Calculated properties

compound	method	remark	result
P4mm BaTiO3(100) on F-43m CdS(110)	r2SCAN+rVV10	-	work of separation 0.75 J/m²; shortest distance across 2.39 Å; interface dipole -0.66 eV
I-42d CuGaSe$_2$(110) on a Pnma LaGaO$_3$(100) substrate	r2SCAN+rVV10	-	work of separation 1.22 J/m²; shortest distance across 1.89 Å; interface dipole 1.29 eV
P6$_3$/mmc Tb(0001) on a Fm-3m PbSe(100) substrate	r2SCAN+rVV10	this method failed a lab check: work of separation	work of separation 2.13 J/m²
Fm-3m Pt(100) on an I2$_1$3 Hg$_3$S$_2$Cl$_2$(100) substrate	r2SCAN+rVV10	this method failed a lab check: work of separation	work of separation 2.15 J/m²
Fm-3m Cs2GeF6(111) on R-3m Sb2Te2Se(0001)	r2SCAN+rVV10	-	work of separation 0.17 J/m²; shortest distance across 3.54 Å; interface dipole -0.26 eV
Immm Ti$_3$B$_4$(001) on a R3m BaTiO$_3$(11-20) substrate	r2SCAN+rVV10	this method failed a lab check: work of separation	work of separation 1.96 J/m²
TiN(001) on ThO2(111) (fluorite structure)	r2SCAN+rVV10	this method failed a lab check: a work of adhesion's change between two substrates	work of separation 0.78 J/m²; work of adhesion (at most twice the metal's surface energy) 0.78 J/m²; contact angle 124 degrees
Cmcm ZrSi$_2$(010) on a Pmc2$_1$ AlGaN$_2$(100) [wurtzite (11-20)] substrate	r2SCAN+rVV10	this method failed a lab check: work of separation	work of separation 3.16 J/m²